Computed values

When Cd2HgTe3 in I-4m2 (-0.8% biaxial strain in the (001) plane) is calculated with DFT (PBEsol), the lattice constant a is 4.574 Å, the lattice constant c is 19.61 Å, the density is 6.543 g/cm³, the mean distance to the nearest neighbour is 2.809 Å, the shortest distance from Hg to its first shell of neighbours is 2.816 Å and the longest distance from Hg to its first shell of neighbours is 2.816 Å.